Task: estimate the rev-vdW-DF2 result for Ta(NH3)Cp(CO)4 adsorbed on N-terminated ε-TaN(10-11).
Answer: longest C-O bond length in the adsorbate 1.42 Å and length of the Ta–N bond in the adsorbed state 2.28 Å

Q: What does r2SCAN with HSE06 band edges give for boron-site gold in c-boron nitride (under the most favourable growth conditions for the dopant, Δμ_Au = 0 eV and Δμ_B = -1.6 eV relative to the elemental phases) (remark: not converged with the cell's size; not checked against measurements)?
A: The ΔEf(q = +1) with the Fermi energy at the VBM is 11.37 eV, the ΔEf(q = 0) with the Fermi energy at the VBM is 13.26 eV, the ΔEf(q = -1) with the Fermi energy at the VBM is 16.23 eV, the ΔEf(q = -2) with the Fermi energy at the VBM is 20.13 eV and the formation energy (EF = Eg/2) is 13.26 eV.

Q: What does DFT-HSE06 give for Ga on Al's site next to interstitial Cu in α-Al2O3 (space group R-3c) (charge +3, spin 1, about C1 symmetry, nucleus: Ga with 6 O at 1.85 to 2.20 Å, part of the defect, 3.78 Å from the atom with the most spin)?
A: The ⁶⁹Ga nuclear quadrupole coupling eQV_zz/h is 17.6 MHz, the η is 0.63, the local spin population from Voronoi analysis is 0.002 electrons and the d-projected spin magnetization within the atom's PAW sphere is 0.002 electrons.

Task: estimate the HSE06 on r2SCAN geometries result for an O atom (bonded to 3 In; 2.82 Å from the defect) at two interstitial H from a split H2 (charge 0; as one H on metal and a hydroxyl; the metals nearest to either H are In at 1.8 Å, Zn at 2.3 Å, In at 2.6 Å, In at 2.8 Å and In at 3.2 Å) in indium zinc oxide (amorphous, 5 In per 1 Zn) (remark: such values missed their lab check; a learned potential made the glass).
Answer: ¹⁷O QCC (C_Q) 5.03 MHz

Task: estimate the r2SCAN + Kubo-Greenwood on PBEsol geometries result for randomly distributed W_Cu substitutional defects in cubic copper (space group Fm-3m, cubic) (5.8 defects per 100 lattice sites, static lattice, directionally averaged).
Answer: residual electrical resistivity 91.9 μΩ cm and specific residual resistivity of the defects ρ0/c 16 μΩ cm per % of sites

Q: What does DFT-r2SCAN give for the O_N centre near the interface of Al2O3-capped GaN(0001) (6.1 Å into the GaN from interface 2 (N-face (000-1) GaN against Al2O3), site bonded to 4 Ga) (remark: one site in one model; shallow levels aren't counted)?
A: The lowest-energy charge state over the entire GaN bandgap is 1 e.

Q: What does TASK on r2SCAN geometries give for N-site-doped GaN (P63mc, [Bi]/([Bi]+[N]) = 6.25%, N_Bi = 2.7×10²¹ cm⁻³) (periodically doped with neutral impurities, r2SCAN cell parameters from before doping, excluding SOC) (remark: not checked against measurements)?
A: The ΔE on doping of the lowest split VBM level is -0.702 eV, the spectral weight carried by the lowest component of the split valence band maximum is 9 %, the doping shift ΔEv of the second-lowest-energy component of the split VB edge is -0.198 eV, the spectral weight of the second-lowest VBM-derived level is 63 %, the doping-induced energy shift of the 3rd-lowest sublevel of the split valence band edge is 2.662 eV and the spectral weight of the third-lowest level into which the valence band edge splits is 15 %.

Q: What does r2SCAN+rVV10 give for a perovskite BaZrO3 supercell of 8 formula units with 1 Ba replaced by Bi and another 1 by Li (most stable of the configurations tested, unstressed P4mm structure) (remark: not checked against measurements)?
A: The ECoN(Bi) is 4, the max. Bi displacement from ideal site is 0.69 Å, the average bond length dav of Li is 2.132 Å, the shortest Li–ligand distance is 2.132 Å, the ECoN(Li) is 4 and the max. Li displacement from ideal site is 1.27 Å.

Q: What does LAK with a full core hole on r2SCAN geometries give for an O atom (of a hydroxyl; neighbours Ga at 2.03 Å (which has 4 O), Ga at 2.10 Å (5 O), Zn at 2.36 Å (5 O); H at 0.981 Å; 0.98 Å from the defect) at interstitial H (charge +1; as a hydroxyl; nearest metals Ga at 2.4 Å, Ga at 2.4 Å, Ga at 2.5 Å, Ga at 2.9 Å and Zn at 3.1 Å) in amorphous Ga-Zn oxide (Ga:Zn = 5:1) (remark: such values missed their lab check; a learned potential made the glass)?
A: The O K-edge absorption onset shift relative to the same atom without the defect is 1.83 eV and the O K-edge XANES centroid shift (same atom, with defect minus without) is 0.71 eV.

Q: What does RPBE on rescaled r2SCAN geometries give for a nitrogen interstitial defect in hexagonal titanium diboride (space group P6/mmm, hexagonal) (other low-energy N position, 2 B + 3 Ti coordination, distance to nearest ideal B site 1.61 Å) (remark: not checked against measurements)?
A: The E − E_min, E_min being r2SCAN's most stable N site (2 B neighbours, host B off its ideal sites), without zero-point correction is 0.03 eV.

Task: estimate the DFT-r2SCAN result for an As–As bonded As dangling bond with two further Ga back-bonds, close to the Al2O3-on-As-terminated GaAs(001) interface (1.6 Å into the GaAs from interface 2, the lower As-terminated (001) face of GaAs against Al2O3, total charge 0, reaction: As• + NH3 → As-NH2 + H) (remark: one path at one site in one model; the released atom ends up bonded, not free; an end point may not be fully relaxed; the bonds that change differ from those named; more than one step, with one saddle converged; the path dips below its start; the reactants have a lower arrangement; only H's modes are counted; not checked against measurements).
Answer: forward-barrier shift from zero-point motion with hydrogen -0.198 eV, ZPE correction to Ea,fwd with D in place of H -0.140 eV, ZPVE correction to the reverse reaction barrier with H -0.073 eV, ΔE_ZPE,rev (D) -0.052 eV, ZPE(final state) − ZPE(initial state), H isotope -0.125 eV and ZPE correction to ΔE_rxn with D in place of H -0.088 eV

Q: What does rev-vdW-DF2//r2SCAN+rVV10 give for the etch reaction SrF2(s) + 2 iPrOH(g) → Sr(OiPr)2(g) + 2 HF(g) of SrF2(s) (space group Fm-3m) (remark: only r2SCAN+rVV10 has a lab check's verdict)?
A: The overall ΔE per removed atom is 5.56 eV.